crystal & symmetry & system & theory & energy of formation [eV] \\
\hline
HfZrRuRh & F-43m & neutral Zr-on-Hf antisite, 32-atom cell, from the pure elements & PET-OMAD-S (machine-learned potential) & 0.21 \\